Calculated properties

Calculations on interstitial O near the interface of amorphous Al2O3 on amorphous InGaZn4O7 (0.3 Å into the amorphous Al2O3 from interface 2, bonded to 3 Al at charge 0, bonded to 3 Al at charge -2) with hybrid DFT (HSE06) (remark: one site in one model; a metastable level; the defect moves or rebonds away from this site; not converged with the cell's size; this method missed its lab check) yield a vertical level above valence band of amorphous InGaZn4O7 (charge -1 to -2) of 3.17 eV, a relaxation energy after the vertical transition (charge -1 to -2) of 1.76 eV and a mass-weighted displacement ΔQ between the charge states (-1/-2) of 3.7 amu^½ Å.
Calculations on a regular O atom (as a self-trapping site) near the interface of amorphous HfO2 on amorphous InGaZn4O7 (3.7 Å into the amorphous HfO2 from interface 1, at a site bonded to 2 Hf) with hybrid DFT (HSE06) (remark: one site in one model; a metastable level; this method missed its lab check; includes rebonding) yield a vertical level above valence band of amorphous InGaZn4O7 (charge +1 to 0) of 2.80 eV, a relaxation energy after the vertical transition (charge +1 to 0) of 1.70 eV and a mass-weighted displacement ΔQ between the charge states (+1/0) of 7.4 amu^½ Å.